| crystal | symmetry | case | theory | result |
|---|---|---|---|---|
| trigonal ordered Cd0.5Hg0.25Zn0.25S | P3m1, #156 | -1% uniaxial strain along [11-20] | HSE06@PBE | computed smallest direct gap 1.602 eV |
| monoclinic SnSSe | C2/m, #12 | -1.5% uniaxial strain along [010] | PET-OMat-S+D3(BJ) (machine-learned potential) | volume 24.1 Å³ per atom |